DFT results

PBEsol on HSE06 geometries gives Hg_Si in beta-silicon nitride (charge -1, spin 1/2, about Cs symmetry, nucleus: Si with 4 N at 1.68 to 1.74 Å, 1.68 Å from the atom with the most spin) (remark: the isotropic part lacks core polarization) a ²⁹Si isotropic hyperfine coupling constant of 12.6 MHz and an anisotropic part b of the silicon-29 hyperfine interaction (where A∥ = a + 2b) of -1.29 MHz.
PBEsol on HSE06 geometries predicts that the (S_Si + Te_Si) complex in silicon (Si) (charge +1, spin 1/2, about Cs symmetry, nucleus: Si with 1 S at 2.31 Å and 3 Si at 2.33 to 2.35 Å, with the most spin, mean of 2 alike) (remark: probably depends on the cell's size; sensitive to the k-mesh; the isotropic part lacks core polarization) has a ²⁹Si isotropic hyperfine coupling constant of -16.8 MHz and an anisotropic part b of the silicon-29 hyperfine interaction (where A∥ = a + 2b) of -7.03 MHz.